[HSE] PtTe₅ (P2/m): bulk elastic modulus = 38 GPa
[HSE] SrLaAuGa (F4̄3m): bulk elastic modulus = 49 GPa